Computed values

reaction [CH3][N]1[SiH2]2[N]([CH3])[C]12[CH3]* → cyclo[C(CH3)N(CH3)SiH2N(CH3)]* on Ni/Si-terminated NiSi(010) (axes b < a < c) by RPBE//rev-vdW-DF2 (remark: not checked against measurements; a bond is so stretched that an adsorbate may be little more than its pieces) -> ΔE of reaction with adsorbates at infinite separation -0.25 eV
F-terminated Ge(100)-(2×1), one F per dimer atom, etch step (*Ge)2(*GeF)GeF + Cl(g) → (*Ge)2GeClF + *GeF• (Cl• breaking the Ge-Ge dimer bond), simulation cell with a 1.28 nm² cross-section parallel to the surface by rev-vdW-DF2//r²SCAN+rVV10 (remark: not checked against measurements; without the halogen atom's spin-orbit coupling) -> reaction energy from the separated reactants to the product -2.53 eV
amorphous Si2N2O with 1.7 NH2, 3.4 OH and 3.4 NH per nm², reaction NH2* + MeOH → OMe* + NH3 (surface group's replacement), calculated in a cell of 1.18 square nanometers by HSE06-D3(BJ)//r²SCAN+rVV10 (remark: not checked against measurements; one patch of a glass that a learned potential made) -> overall reaction energy at the most favourable site found (isolated reactants → isolated products) -0.57 eV
bare Pt(111), reaction SiH2Cl2 → SiH2Cl* + Cl* (dissociative adsorption), 1.07 nm² cell by rev-vdW-DF2//r²SCAN+rVV10 (remark: not checked against measurements; its electronic state is in doubt) -> reaction energy relative to the separated reactants -1.15 eV
otherwise bare InP(110), reaction Al(CH3)2* → AlCH3* + CH3* (decomposition of an adsorbed fragment; the group's CH3 moves to a surface In atom that is bonded to its site, and its Al atom bonds to a surface P atom that is two bonds from its site) at two bonded surface atoms (In-CH3 and P-Al(CH3)2), cell cross-section 1.47 nm² parallel to the surface by r²SCAN+rVV10 (remark: not checked against measurements; the initial surface has a lower form; the surface rearranged as it relaxed) -> reaction energy (negative = exothermic) 0.19 eV
a-Si3N4 surface model with 4.3 NH2 sites and 4.3 NH sites per nm², etch step (*N)2(*NH)Si(NH2) + HF(g) + NH3(g) → (*N)2SiF(NH2)···*NH2 + NH3(g) (HF adding across the Si-N back bond (to *NH), with NH3 as the proton's relay), at the Si coordinated before reaction to four N (1.71, 1.71, 1.81, 1.85 Å), 1.16 nm² cell by HSE06-D3(BJ)//r²SCAN+rVV10 (remark: not checked against measurements; its edge-sharing tetrahedra may be unusually reactive; one patch of a glass that a learned potential made; one site of one small amorphous model; other bonds change too; the surface is metastable, as it has a lower form) -> net energy change from isolated reactants to isolated products -2.71 eV, ΔE_rxn from isolated reactants to adsorbed products (before desorption) -3.39 eV, desorption energy E_des of the volatile product 0.68 eV
(10-10) surface of GaN with one OH bonded to each outermost gallium atom and one H to each outermost nitrogen atom, etch step *Ga + *NH2 + HBr(g) → *Ga-Br + NH3(g) (HBr turning NH2 into NH3; once the site has reacted with 1 HBr), computational cell spanning 0.99 nm² in the surface plane by r²SCAN+rVV10 (remark: not checked against measurements; other bonds change too) -> net energy change from isolated reactants to isolated products 0.15 eV, ΔE_rxn (separated reactants → separated products, best site found) 0.07 eV
surface reaction CH3CH(CH3)CH3* → CH3CH(CH2)CH3* + H* over θ-CuAl2(101) (Al/Cu termination) by optB88-vdW//rev-vdW-DF2 (remark: not checked against measurements) -> ΔE of reaction with adsorbates at infinite separation 0.24 eV